DFT results

We ran r2SCAN+rVV10 on Ba3LaSbSe3 (P4/mmm) and found that its cell volume per atom is 35.7 Å³/atom.
We ran r²SCAN on TiP2OS6 (Fdd2) and found that its theoretical minimum direct energy gap is 2.10 eV.
We ran PBEsol with the coupling to phonons on LaPtSi (I41md) and found that its Sommerfeld coefficient is 8.54 mJ/(mol K²).
We ran r²SCAN on Cs4MoO5 (C2) and found that its magnetization M is 0.00 μB/atom.